Calculated properties

Sb2SSeTe (R3m, #160), two-dimensional crystal, 3 layers thick | PBE+D3(BJ) | cleavage energy E_cl 0.56 J m⁻²
Cd2Hg2Zn4P4Br3Cl (Fmm2, #42) | DFT-LDA (remark: doubtful: it includes the strain energy of another functional's geometry) | formation enthalpy -0.44 eV atom⁻¹
VW (0 1 0) (Cmmm, #65), 6.6 Å slab | DFT-LDA | E_vac − E_F 5.08 eV
WSeS, sheet | HSEsol (remark: doubtful) | E_vac − E_VBM 5.68 eV
ordered Ge0.5Si0.5O2 (Cmmm, #65) | PBE0@PBE | calculated lowest direct band-gap energy E_dir 5.388 eV
L21 TaFe2Al | GGA-PBEsol | calculated width of the largest electronic gap close to E_F 0.243 eV | calculated gap between the highest occupied and lowest unoccupied levels 0.243 eV
ordered InP0.5Sb0.5 (11-20) (R3m, #160), 8.8 Å slab | GGA-PBE (remark: doubtful: it includes the strain energy of another functional's geometry) | surface energy 0.33 J m⁻²
rosiaite-type strontium metaantimonate (10-11), 7.0 Å slab | HSE06@PBE | calculated lowest direct band-gap energy E_dir 3.989 eV
zinc-blende aluminum monophosphide (1 1 0), 7.8 Å slab | HSE06@PBE | CBM depth below vacuum 4.07 eV
metallic silver (Ag), (001) thin film, approximately 10 Å thick, with Ir on the outermost Ag sites | GGA-PBE | average nearest-neighbor distance 2.858 Å | out-of-plane distance between the outermost atoms 8.015 Å | distance from a substituted site to the nearest host atom in the film 2.840 Å
ScAlN2, (11-20) film, about 9 Å thick ({110} on the underlying cubic axes), with B for the outermost Al | PW91 | E_vac − E_VBM 3.51 eV
MgCdGa4O8 (F-43m, #216), neutral Cd antisite on the Ga site (Cd_Ga), supercell size: 28 atoms | GGA-PBEsol (remark: doubtful: the moment doesn't fit the electron count, so bands are partly filled on this k-mesh) | net μ_spin per cell 0.764 μ_B | highest spin moment of any atom 0.109 μ_B